Calculated properties

Crystal & Symmetry & System & Method & Remark & Result \\
\hline
(010)-oriented orthorhombic FeMoP surface & Pnma, orthorhombic & 7.3 Å slab & PBE & doubtful & density of states within about 0.2 eV of the Fermi level 1.093 states/eV per atom \\
hexagonal PbNi$_{4}$CaSi$_{2}$ & P$\bar{6}$m2, hexagonal & Si$_\text{Pb}^{0}$ defect, simulation box of 32 atoms & PBEsol & - & mean outward shift of the defect site's first shell of neighbours -0.195 Å; largest shift of a host atom 0.238 Å \\